DFT results

YRu2Ge2 [I4/mmm], on the lattice of CaRu2Ge2 by DFT-r2SCAN -> lowest optical phonon at the zone centre (negative if imaginary) 98.55 cm⁻¹, resistivity from phonons at 300 K (in the basal plane) 28.40 μΩ cm, resistivity from phonons at 300 K (along c) 15.03 μΩ cm, electron-phonon coupling constant λ 0.312, electrons' mean free path at 300 K 7.391 nm
Cs2HRbTe [#123] by DFT-r2SCAN -> volume 39.5 Å³/atom
Al2N2Zr [#166], same cell size and shape as Sc2ZrN2 by r2SCAN+D3(BJ) -> density of states within about 0.2 eV of the Fermi level 0.194 states/eV per atom
Co6MnSi4V [#12], same cell size and shape as MnVCo6Ga4 by optB86b-vdW -> density of states within about 0.4 eV of the Fermi level 0.783 states/eV per atom, spin polarisation near the Fermi level -0.13 %, largest spin moment on one atom 3.175 μB
VIrCo [P63/mmc], +1.5% biaxial strain in the (0001) plane by DFT-r2SCAN -> lattice constant a 4.099 Å, lattice constant c 5.180 Å, density 13.31 g/cm³, mean distance to the nearest neighbour 2.441 Å, shortest distance from V to its first shell of neighbours 2.367 Å, longest distance from V to its first shell of neighbours 2.698 Å
BaGe3Zn [#107] by DFT-r2SCAN -> density 6.191 g/cm³, mean distance to the nearest neighbour 2.782 Å, lattice constant a 4.741 Å, lattice constant c 10.04 Å, mean distance from the Ge site to its first shell of neighbours 2.666 Å
Hg2Se5Sn4Te [#156] by DFT-PBEsol -> density of states within about 0.4 eV of the Fermi level 0.361 states/eV per atom
CuHfNiRh [#47], +1.6% equibiaxial strain in (001), other strain components zero by DFT-HSE06 (remark: without LO-TO splitting) -> highest zone-center phonon frequency 226 cm-1